monoclinic C8H18N2Se4 (C2/m), using the C8H18N2S4 cell parameters / r2SCAN+D3(BJ) (remark: doubtful) / hole effective mass (harmonic mean over directions): 2.998 m_e
Ba2CaUO6 (Fm-3m) / optB86b-vdW (remark: doubtful) / hole effective mass (harmonic mean over directions): 1.787 m_e
monoclinic Cd3SbCl3 (Pm) / DFT-PBEsol / hole effective mass (harmonic mean over directions): 0.204 m_e / GH: 5.47 GPa / E_Hill: 14.25 GPa / ν (Hill average): 0.303 / longitudinal wave velocity of the polycrystalline aggregate: 2.199 km/s
C5FeO5 (C2/c), +1% biaxial strain in the (001) plane / r2SCAN+rVV10 (remark: doubtful) / hole effective mass (harmonic mean over directions): 6.172 m_e